| Formula | Symmetry | Case | Theory | Remark | Result | expt. |
|---|---|---|---|---|---|---|
| Ge$_2$Si$_3$O$_{10}$ | C2 | - | DFT-PBEsol | - | calculated widest band gap in the vicinity of the Fermi level 4.436 eV; calculated energy gap between occupied and unoccupied states 4.436 eV | - |
| Ge$_3$Si | R3m | neutral Si on the Ge site (next to 3 Ge and 1 Si), 28-site supercell | HSE06@PBE | - | calculated widest band gap in the vicinity of the Fermi level 0.901 eV; calculated energy gap between occupied and unoccupied states 0.901 eV | - |
| ScGa$_2$AlO$_6$ | Cm | neutral Ga-site vacancy (site 2 of 2), 30-site supercell | revPBE | - | calculated widest band gap in the vicinity of the Fermi level 2.580 eV; calculated energy gap between occupied and unoccupied states 0.283 eV | - |
| ZnInAlS4 | R3m | Ga substituting for In, 1 in 4 | HSE06@PBE | doubtful | calculated widest band gap in the vicinity of the Fermi level 2.171 eV | - |
| K$_2$NaInP$_2$ | C2/c | - | PBEsol+D3 | - | calculated widest band gap in the vicinity of the Fermi level 1.006 eV; calculated energy gap between occupied and unoccupied states 1.006 eV | - |
| monoclinic indium germanate | - | - | mBJ | - | calculated widest band gap in the vicinity of the Fermi level 4.391 eV; calculated energy gap between occupied and unoccupied states 4.391 eV | band gap 4.43 eV |
| gallium(II) selenide (GaSe) | - | 2D slab, biaxial strain ε$_∥$ = -0.8% | HSE06@PBE | - | calculated widest band gap in the vicinity of the Fermi level 3.167 eV; calculated energy gap between occupied and unoccupied states 3.167 eV | - |
| ScInGa2O6 | R3 | Pb substituting for In, 1 in 4 | RPBE | - | calculated widest band gap in the vicinity of the Fermi level 1.575 eV; calculated energy gap between occupied and unoccupied states 0.021 eV | - |